DFT results

According to r2SCAN, Si on C's site at the single Shockley stacking fault (4,2) on (0001) in silicon carbide (SiC) [P63mc, No. 186] (6H, Zhdanov sequence towards the Si face, q = 0) has a shortest interatomic distance from Si at the site adjacent to the fault plane (closest site) of 2.148 Å, a Si nearest-neighbour distance far from the fault plane of 2.148 Å and a relaxation volume Ω_rel in the bulk-like region distant from the fault of 15.8 Å^3.

According to r2SCAN, Si on As's site at the As core of the Frank partial of vacancy type in gallium arsenide (GaAs) [F-43m, No. 216] (b = 1/3⟨111⟩, ξ = ⟨110⟩, SF plane (111), best core geometry from the search, supercell length 16.0 Å per defect along the line) has a nearest-neighbor distance of Si in bulk, q = -1 of 2.37 Å and a q_Löwdin(Si), bulk, defect charge -1 of -0.07 e.

According to r2SCAN, Si on Ga's site at the threading edge (a-type) dislocation in gallium nitride (GaN) [P63mc, No. 186] (Burgers vector 1/3⟨11-20⟩, line along [0001], glide plane (1-100), core structure: 5/7 ring, one defect per 10.4 Å of line) has a nearest-neighbor distance of Si in bulk, q = +1 of 1.78 Å and a q_Löwdin(Si), bulk, defect charge +1 of 1.46 e.